Simulation summary

r²SCAN predicts that rubidium yttrium chloride (Rb3YCl6) (space group R-3) has a CBM effective mass of 0.65 mₑ.
r²SCAN predicts that hcp Cd (space group P63/mmc) (at 3 GPa) has a volumetric change of -5.216 %.